Task: estimate the r2SCAN on HSE06 geometries result for a molybdenum-for-hafnium substitution (MoHf) in baddeleyite-type HfO2 (charge state +1, total spin 1/2, approximate point group C1).
Answer: sum of Hf atomic spin populations 0.03 electrons, sum of Mo atomic spin populations 0.81 electrons and sum of O atomic spin populations 0.16 electrons